DFT results

1. CuMoNb2 (P4/mmm): r2SCAN size of the Mo NMR quadrupolar coupling C_Q 0.832 MHz, highest NQR transition frequency for Mo 0.250 MHz, V_zz(Cu) -0.46 ×10²¹ V/m², copper electric field gradient (EFG) asymmetry parameter 0.00, size of the Cu NMR quadrupolar coupling C_Q 2.43 MHz, highest NQR transition frequency for Cu 1.22 MHz